1. Mo1 Si3 Ti4 in Cmmm, orthorhombic, neutral Ti vacancy (VTi), 32-atom supercell: hybrid DFT (HSE06) density of states within about 0.4 eV of the Fermi level 0.510 states/eV per atom
2. Pd3Al in P4/mbm: DFT-PBEsol density of states within about 0.4 eV of the Fermi level 0.599 states/eV per atom